Crystal  Space group  Case  Theory  Result
Zr12S6Se17Cl  -  sheet  PBEsol  lattice constant a 12.80 Å; lattice constant b 22.17 Å; height between the outermost atoms 3.261 Å
Sc10As3Se3  P-62m  -  r²SCAN  lattice constant a 7.993 Å; lattice constant c 5.571 Å
LN-type zinc metatitanate  -  Mn_Zn center, doped with 25% manganese  r²SCAN  lattice constant a 5.115 Å; lattice constant c 13.76 Å; mean distance from the doped site to its 6 nearest neighbours 2.160 Å; change in volume per atom 0.957 %
CoNi2Pt3Si6  No. 99  Fe_Ni center (site 1 of 2), 1 out of 8  r²SCAN  lattice constant a 3.282 Å; lattice constant c 14.48 Å; mean distance from the doped site to its 10 nearest neighbours 2.522 Å; change in volume per atom -0.212 %